Computed values

Crystal  Symmetry  Method  Result
CuPd2PtO6  Cmmm, orthorhombic  r2SCAN  calculated energy gap including spin-orbit interaction 0.00 eV
BaSrPtAg  Amm2, orthorhombic  r2SCAN  free-carrier plasma energy without interband screening 3.61 eV; smallest principal Drude plasma energy ħω_p 3.13 eV; lowest plasmon frequency 6.14 eV; plasmonic figure of merit −ε′/ε″ at 633 nm 0.05; fraction of incident sunlight absorbed by an opaque specimen 53 %; daylight transmission at 10 nm thickness 41 %
LaScGa6  P4/mmm, tetragonal  r2SCAN  Ga 4s orbital occupancy per atom 1.2; occupied Ga 4s band centre relative to EF -5.87 eV; Ga 4p orbital occupancy per atom 1.9; occupied Ga 4p band centre relative to EF -3.22 eV
K2PO3F  Pnma, orthorhombic  r2SCAN  incompressibility 32 GPa
Sc2Te3  Immm, orthorhombic  r²SCAN+rVV10 shifted to the HSE06 gap  refractive index along the a axis at 589 nm 4.30; n (E ∥ b, λ = 589 nm) 4.43; c-axis refractive index at 589 nm 4.11
Y5Cu4In  P4/mmm, tetragonal  r2SCAN  free-carrier plasma energy without interband screening 4.21 eV; smallest principal Drude plasma energy ħω_p 3.68 eV; lowest plasmon frequency 12.12 eV; plasmonic figure of merit −ε′/ε″ at 633 nm 0.10; fraction of incident sunlight absorbed by an opaque specimen 44 %; daylight transmission at 10 nm thickness 38 %
C4H15NO12Si5  P21, monoclinic  r²SCAN+rVV10  effective electron mass at 4° to the a* axis 0.55 m_0; effective electron mass in the b direction 0.57 m_0; electron effective mass me* at 4° from c 0.59 m_0
Rb3PaPu3Se8  R-3m, rhombohedral  r²SCAN+rVV10  nearest-neighbour bond length d(Pa–Se) 2.87 Å; nearest-neighbour bond length d(Pu–Se) 2.93 Å; nearest-neighbour bond length d(Rb–Se) 3.44 Å